Calculated properties

Formula, Case, Functional, Result
second transition state for cleavage of the Si–N bond in the SiCN cluster model SiF₃-N(CH₃)₂ by OH⁻ in water, "3 further explicit waters, etchant at 1 mol/L, associative path; at this point: H transfer", B3LYP-D4/C-PCM, Si-N distance (bond to the leaving group) 1.822 Å; magnitude of the imaginary frequency 884 cm-1
the second transition state in the aqueous cleavage of the Si-N bond of Si(NHSiH3)F2-NHSiH3 (a cluster model of silicon nitride) by OH⁻ with N(CH3)4⁺, "3 further explicit waters, etchant at 1 mol/L, its parts already together, associative path; at this point: H transfer", B3LYP-D4/C-PCM, Si-N distance (bond to the leaving group) 1.902 Å; magnitude of the imaginary frequency 844 cm-1
the first transition state in the aqueous cleavage of the Si-N bond of Si(OSiH3)(NH2)2-NHSiH3 (a cluster model of silicon oxynitride) by H3PO4 with H3O⁺, "3 further explicit waters, etchant at 1 mol/L, its parts already together, associative path; at this point: Si-O forms", B3LYP-D4/C-PCM, Si-N distance (bond to the leaving group) 1.672 Å; magnitude of the imaginary frequency 34 cm-1; Si-O distance (forming bond) 2.615 Å; angle between the forming bond and the bond to the leaving group 77 degrees
the second transition state in the aqueous cleavage of the Si-N bond of Si(NH2)(OH)2-NHSiH3 (a cluster model of silicon nitride) by H3PO4 with H3O⁺, "3 further explicit waters, etchant at 1 mol/L, its parts already together, associative path; at this point: H transfer", B3LYP-D4/C-PCM, Si-N distance (bond to the leaving group) 1.795 Å; magnitude of the imaginary frequency 900 cm-1
third transition state in the aqueous cleavage of the Si-N bond of Si(NHSiH3)(NH2)2-NHSiH3 (a cluster model of silicon nitride) by OH⁻ with N(CH3)4⁺, "3 further explicit waters, etchant at 1 mol/L, its parts already together, associative path; at this point: Si-N breaks", B3LYP-D4/C-PCM, Si-N distance (bond to the leaving group) 2.420 Å; magnitude of the imaginary frequency 90 cm-1
the third intermediate in the aqueous cleavage of the Si-N bond of Si(NH2)(OH)2-NHSiH3 (a cluster model of silicon nitride) by HF with H3PO4, "3 further explicit waters, etchant at 1 mol/L, its parts already together, associative path; at this point: adduct", B3LYP-D4/C-PCM, Si-N distance (bond to the leaving group) 1.978 Å; Si-F distance (new bond) 1.701 Å; angle between the new bond and the bond to the leaving group 87 degrees
first intermediate in the aqueous cleavage of the Si-N bond of Si(CH2SiH3)(OH)2-NHSiH3 (a cluster model of SiCN) by F⁻ with NH4⁺, "3 further explicit waters, etchant at 1 mol/L, its parts already together, associative path; at this point: adduct", B3LYP-D4/C-PCM, Si-N distance (bond to the leaving group) 1.742 Å; Si-F distance (new bond) 1.870 Å; angle between the new bond and the bond to the leaving group 85 degrees
IM2 along the aqueous-phase pathway for Si–N bond breaking by the HF₂⁻ anion in the Si(NH₂)₂(OH)-NHSiH₃ cluster model of silicon nitride, "4 further explicit waters, etchant at 1 mol/L, associative path; at this point: adduct", B3LYP-D4/C-PCM, Si-N distance (bond to the leaving group) 1.969 Å; Si-F distance (new bond) 1.707 Å; angle between the new bond and the bond to the leaving group 177 degrees
second activated complex in the rupture of the Si–N bond of Si(NH₂)₂(OH)–N(SiH₃)₂ (a cluster mimicking silicon nitride) by H₂PO₄⁻ in aqueous medium, "3 further explicit waters, etchant at 1 mol/L, associative path; at this point: H transfer", B3LYP-D4/C-PCM, Si-N distance (bond to the leaving group) 1.764 Å; magnitude of the imaginary frequency 704 cm-1
SiF₃-NHBH₂ cluster model of SiBN at the third transition state of silicon–nitrogen bond scission by HF₂⁻ in water, "3 further explicit waters, etchant at 1 mol/L, associative path; at this point: Si-O forms and Si-N breaks", B3LYP-D4/C-PCM, Si-N distance (bond to the leaving group) 2.373 Å; magnitude of the imaginary frequency 123 cm-1
third transition state in the aqueous cleavage of the Si-N bond of SiCl(OH)2-NHSiH3 (a cluster model of nitride with leftover Cl) by H2F3⁻, "3 further explicit waters, etchant at 1 mol/L, associative path; at this point: Si-N breaks", B3LYP-D4/C-PCM, Si-N distance (bond to the leaving group) 2.463 Å; magnitude of the imaginary frequency 149 cm-1
third transition state of H₃PO₄ attack on the silicon nitride model cluster Si(NHSiH₃)(NH₂)₂-NH₂ in aqueous solution (Si–N cleavage pathway), "3 further explicit waters, etchant at 1 mol/L, associative path; at this point: H transfer", B3LYP-D4/C-PCM, Si-N distance (bond to the leaving group) 1.799 Å; magnitude of the imaginary frequency 933 cm-1
the second transition state in the aqueous cleavage of the Si-N bond of Si(NH2)3-NH2 (a cluster model of silicon nitride) by F⁻, "1 further explicit water, etchant at 1 mol/L, associative path; at this point: H transfer", B3LYP-D4/C-PCM, Si-N distance (bond to the leaving group) 1.912 Å; magnitude of the imaginary frequency 1046 cm-1
the fifth intermediate in the aqueous cleavage of the Si-N bond of SiF2-NH in the ring SiF2NH(SiH2NH) (a cluster model of silicon nitride) by water (helped by H3PO4), "3 further explicit waters, etchant at 1 mol/L, associative path; at this point: adduct", B3LYP-D4/C-PCM, Si-N distance (bond to the leaving group) 1.988 Å
the fourth transition state in the aqueous cleavage of the Si-N bond of Si(OSiH3)2(NH2)-NHSiH3 (a cluster model of silicon oxynitride) by F⁻ with NH4⁺, "3 further explicit waters, etchant at 1 mol/L, its parts already together, associative path; at this point: H transfer", B3LYP-D4/C-PCM, Si-N distance (bond to the leaving group) 1.784 Å; magnitude of the imaginary frequency 503 cm-1
the third intermediate in the aqueous cleavage of the Si-N bond of SiF3-NHSi(CH3)3 (a cluster model of SiCN) by F⁻, "3 further explicit waters, etchant at 1 mol/L, associative path; at this point: adduct", B3LYP-D4/C-PCM, Si-N distance (bond to the leaving group) 1.971 Å; Si-O distance (new bond) 1.748 Å; angle between the new bond and the bond to the leaving group 90 degrees